According to r2SCAN meta-GGA, triclinic Ba$_4$Ga$_5$Mg$_5$Na$_5$Se$_{20}$Sr [P1, triclinic] has a ρ$_{calc}$ of 4.21 g cm⁻³, a decomposition energy (negative if stable) of 42 meV/atom and an energy of cohesion of 3.67 eV atom⁻¹. At the r2SCAN meta-GGA level, TaNbMo2C2N2 [P3m1] shows a ρ$_{calc}$ of 10.21 g cm⁻³, a decomposition energy (negative if stable) of 80 meV/atom, an energy of cohesion of 6.98 eV atom⁻¹ and a N(E$_F$) of 0.36 per eV per atom. According to r2SCAN+rVV10, tetragonal GeIn$_2$N$_4$Zn [I-4, tetragonal] has a ρ$_{calc}$ of 6.66 g cm⁻³, a decomposition energy (negative if stable) of 33 meV/atom and an energy of cohesion of 4.02 eV atom⁻¹. At the r2SCAN+D4 level, hexagonal SeTi [P-6m2, hexagonal] shows a ρ$_{calc}$ of 6.22 g cm⁻³, a decomposition energy (negative if stable) of -37 meV/atom and a N(E$_F$) of 0.17 per eV per atom.